triclinic Zr₂AlSi₂ [P1̄], Ga_Al center, 1 in 6 / SOGGA / density of states within about 0.4 eV of the Fermi level: 0.447 states/eV per atom